According to GGA-PBEsol, the (110) surface plane of S1 Se1 Sn1 (Imma, No. 74) (thickness t = 5.3 Å) has a specific surface energy of 0.33 J m-2.

At the MACE-MPA-0 (machine-learned potential) level, Ni1 Pd1 Si2 (P21/m, No. 11) (remark: without LO-TO splitting) shows a highest Γ-point phonon frequency of 352 cm^-1.